Calculations on Zr3TiN4 (#47) (+0.8% biaxial strain in the (010) plane) with PET-OMAD-S (machine-learned potential) yield a volume of 11 Å³ per atom.
Calculations on EuTl16Al12 (#217) with PBE+U yield a volume of 26 Å³ per atom.
With LDA, we obtain for InBP2 (#160) (-3.6% biaxial strain in the (0001) plane) a volume of 17 Å³ per atom.
With PBEsol, we obtain for Pt2Ni5 (#166) (no spin) a volume of 12 Å³ per atom.
Calculations on BaGd (#221) with LDA yield a volume of 39 Å³ per atom.
With PBE+U, we obtain for ScCrWO6 (#150) a volume of 11 Å³ per atom.
Calculations on Si3Ge2Sn (#44) with PBEsol yield a volume of 23 Å³ per atom.
Calculations on Mg3Zn5O8 (#156) (P3m1 order with 38% unlike pairs) with PBEsol yield a volume of 12 Å³ per atom.
With r²SCAN, we obtain for NaLiMg2F6 (#38) (-2% biaxial strain in the (100) plane) a volume of 10 Å³ per atom.
With MACE-MPA-0 (machine-learned potential), we obtain for Li4MgGeO4 (#12) a volume of 10 Å³ per atom.
Calculations on Fe2CuNi5 (#47) (-0.5% biaxial strain in the (001) plane) with PBE yield a volume of 11 Å³ per atom.
With PBE, we obtain for InCuH2O2 (#115) (at 4 GPa) a volume of 11 Å³ per atom.